First-principles data

crystal; symmetry; method; remark; total magnetic moment per atom [μB/atom]
Bi6IrO12; R-3; DFT-PBEsol; -; 0.00
Li4CrCl6F; R3m; r2SCAN+U; -; 0.00
FeTi2O5; Cmcm; DFT-r2SCAN; -; 0.00
BiMoO4; Cmcm; vdW-DF3-opt2; -; 0.00
Ni2BeSi; Fm-3m; DFT-r2SCAN; -; 0.00
monticellite (CaMgSiO4); Pnma; DFT-r2SCAN; -; 0.00
ZnSnSbP; Cc; HSEsol; -; 0.00
MnAl3; P63/mmc; r2SCAN+rVV10; -; 0.64
MgCdSeS; P3m1; r2SCAN+rVV10; -; 0.00
LiCuIn2Te4; I-4; r2SCAN+rVV10; -; 0.00
RuBe4; Cmcm; DFT-PBEsol; -; 0.00
BiO(IO3); Pca21; r2SCAN+D4; -; 0.00
Pb3SnTe4; Cmmm; r2SCANh; -; 0.00
CdZn3Se4; P-43m; DFT-r2SCAN; -; 0.00
Li5Fe3Sb2O10; P1; r2SCAN+U; the magnetic order is undecided; 0.20
Bi(HSeO3)(SeO3); Cc; r2SCAN+D4; -; 0.00
Gd3ScO6; Cmc21; DFT-r2SCAN; the magnetic order is undecided; 0.00
Sr3P2; I-42d; DFT-r2SCAN; -; 0.00
Ca2InSbN4; Pmn21; DFT-r2SCAN; -; 0.00
Ba10Bi4O3; I4/mmm; r2SCAN+rVV10; -; 0.00
Cd2Sb2AsI; C2/c; r2SCAN+rVV10; -; 0.00
Li7Cu5Mn12O32; R3; r2SCAN+U; -; 0.57
ScAlO3 perovskite; Pnma; r2SCAN0; -; 0.00
CaAuO2; C2/m; DFT-r2SCAN; -; 0.00